[r²SCAN+rVV10] ordered Ge₀.₂₅Si₀.₇₅ (R3m): volume = 21 Å³/atom
[PBE+rVV10L] Li₄CaCdGe₂ (R3̄m): volume = 18 Å³/atom
[GFN1-xTB (tight binding)] ordered Si₀.₅Ge₀.₅ (Cm), at 1.5 GPa: volume = 23 Å³/atom
[r²SCAN] Sn₄Ge₇Si (P3m1): volume = 27 Å³/atom